Calculated properties

compound & symmetry & system & theory & remark & result \\
\hline
Cl$_{6}$ErNa$_{3}$ & No. 14 & - & r2SCAN+rVV10 & - & mean force-constant self-term for Na 31 N/m; mean force-constant self-term for Er 181 N/m; mean force-constant self-term for Cl 61 N/m \\
AuF$_{6}$Mg & No. 148 & - & r2SCAN and HSE06 & - & clamped-ion dielectric permittivity ε(∞) 2.80; ε$_{ion}$ 2.26; n 1.67; linear birefringence 0.025; below-bandgap Fresnel reflectance 0.064; electronic polarizability volume 9.10 Å³ per formula unit \\
Ca$_{3}$Pd & No. 62 & - & r2SCAN & - & electrical resistivity along the a axis at room temperature 24 μΩ cm; ρ (I ∥ b) at room temperature 35 μΩ cm; resistivity parallel to c at room temperature 23 μΩ cm \\
Sn2B2O5 & P1 & - & r2SCAN & - & longitudinal piezoelectric e constant maximised over direction 0.35 C/m²; largest longitudinal piezoelectric modulus d 7.9 pC/N; max. piezo charge constant d (shear mode) 18.6 pC/N; absolute hydrostatic piezoelectric constant d$_{h}$ 4.3 pC/N; max. longitudinal piezo voltage constant g 73.2 mV m/N; largest squared thickness coupling factor 0.9 % \\
calcium hafnate & No. 148 & - & r2SCAN & - & gravimetric heat capacity at constant volume (298 K) 0.368 kJ/(kg K) \\
As$_{2}$LaP & No. 6 & - & r2SCAN & - & La-projected ⟨ω$_{ph}$⟩ 115 cm⁻¹; As-projected ⟨ω$_{ph}$⟩ 142 cm⁻¹; P-projected ⟨ω$_{ph}$⟩ 252 cm⁻¹ \\
Sr2MgOsO6 & I4/m & - & r2SCAN & - & root mean square atomic displacement (Sr, ∥ c, 298 K) 0.088 angstrom; root-mean-square displacement of strontium perpendicular to the c axis at 298 K 0.088 angstrom; root mean square atomic displacement (Mg, ∥ c, 298 K) 0.066 angstrom; root-mean-square displacement of magnesium perpendicular to the c axis at 298 K 0.066 angstrom; root mean square atomic displacement (Os, ∥ c, 298 K) 0.054 angstrom; root-mean-square displacement of osmium perpendicular to the c axis at 298 K 0.054 angstrom \\
W3MoTe8 & P-6m2 & holes & r2SCAN + SOC & The undoped crystal's own electrons and holes change the coefficient by 10 μV/K or more up to 10¹⁸ per cm³ at 600 K and up to 10¹⁹ at 900 K, and the second set's often at heavier doping and lower temperature too. Those values hang on the gap, and on giving electrons and holes the same relaxation time. r2SCAN usually makes a gap too narrow & S at carrier concentration 1e+18 cm⁻³ and T = 900 K 85 uV/K; S at carrier concentration 1e+19 cm⁻³ and T = 900 K 370 uV/K; S at carrier concentration 1e+20 cm⁻³ and T = 900 K 243 uV/K; S at carrier concentration 1e+21 cm⁻³ and T = 900 K 107 uV/K \\